Calculated properties

When FeCoP₂O₈ (P2₁/m, No. 11) is calculated with r2SCAN meta-GGA, the total magnetic moment per atom is 0.1 μB per atom.